Calculated properties

[RPBE//rev-vdW-DF2] CCHC(C)CHO* + O* → CCHC(C)CO* + OH* step on the (10-11) surface of Ru: barrier height from the separately adsorbed reactants = 1.76 eV
[rev-vdW-DF2] reaction Mo(acac)* + O* → Mo* + CH3C(O)2CHC(CH3)O* on Mo(321), acac: acetylacetonate (remark: this method missed its lab check; the barrier may be too low, as DFT didn't follow the whole path): barrier height from the separately adsorbed reactants = 2.77 eV
[RPBE//rev-vdW-DF2] reaction Si3H8* + Cl* → SiH3SiH2SiH2* + HCl* on Si-terminated TaSi2(10-12) (remark: only an estimate, as no saddle converged): barrier height from the separately adsorbed reactants = 0.78 eV
[RPBE//rev-vdW-DF2] CH3CH* + O* → CH2CH* + OH* step on the (111) surface of Ir: barrier height from the separately adsorbed reactants = 1.09 eV
[RPBE//rev-vdW-DF2] the reaction Rh(CH2CHCHCH2)(Cp)* + O* → Rh(CH2CHCHCH2)* + cyclo[CH(O)CHCHCHCH]* on Rh(111) (remark: a lower path, on which other bonds change too, may exist; only an estimate, as no saddle converged): barrier height from the separately adsorbed reactants = 1.60 eV
[RPBE//rev-vdW-DF2] CH2NCHC(CH2)O* + O* → CH2C(O)CHNCH* + OH* step on the (111) surface of Cu: barrier height from the separately adsorbed reactants = 1.12 eV
[rev-vdW-DF2] the reaction CH3N(C)CH3* + O* → CH3N(C)CH2* + OH* on W(110) (remark: this method missed its lab check): barrier height from the separately adsorbed reactants = 1.40 eV
[rev-vdW-DF2] the reaction TiI2* + H* → TiI* + HI* on N/Ti-terminated TiN(100) (remark: this method missed its lab check; the saddle is mainly another motion than the bond's breaking; the top lies below the separated reactants or products): barrier height from the separately adsorbed reactants = 2.38 eV
[rev-vdW-DF2] elementary step AlH3I* + TaI4* → TaHI4* + AlH2I* on Al-terminated Al3Ta(110) (remark: this method missed its lab check): barrier height from the separately adsorbed reactants = 0.89 eV
[optB88-vdW//rev-vdW-DF2] the reaction MoO2Br2* + Si* → MoO2Br* + SiBr* on Si-terminated Mo3Si(110) (remark: the same calculation in rev-vdW-DF2 missed its lab check; the saddle has no imaginary mode on a rigid slab; the barrier may be too low, as DFT didn't follow the whole path): barrier height from the separately adsorbed reactants = 1.01 eV
[RPBE//rev-vdW-DF2] AlH(CH3)2Cl* + NiCl* → AlH(CH3)Cl* + Ni(CH3)Cl* on NiAl(110) (Al/Ni termination) (remark: the path may rise further; only an estimate, as no saddle converged): barrier height from the separately adsorbed reactants = 0.56 eV
[RPBE//rev-vdW-DF2] the reaction Al(N(CH3)2)3* + TiBr4* → Al(N(CH3)2)3Br* + TiBr3* on Al-terminated γ-TiAl(110) (remark: may include the slab's own magnetism; the program warned about an electronic state): barrier height from the separately adsorbed reactants = 0.97 eV
[rev-vdW-DF2] reaction of adsorbed Ti(CH3)2 with adsorbed H to form adsorbed Ti(CH3) and adsorbed CH4 on the Si-terminated (111) surface of TiSi2 in the C54 structure (remark: this method missed its lab check; a lower path, on which other bonds change too, may exist): barrier height from the separately adsorbed reactants = 0.86 eV
[optB88-vdW//rev-vdW-DF2] reaction TiI2* + H* → TiI* + HI* on Al-terminated Al3Ti(110) (remark: the same calculation in rev-vdW-DF2 missed its lab check; only an estimate, as no saddle converged): barrier height from the separately adsorbed reactants = 2.02 eV